orthorhombic Bi₃SbSeTe₅ (Imm2, No. 44) / SevenNet-0 (machine-learned potential) (remark: doubtful: the cell and its end members may not have kept one structure) / energy of mixing from Sb4SeTe5 and Bi4SeTe5 in the Imm2 structure 2.104 meV/atom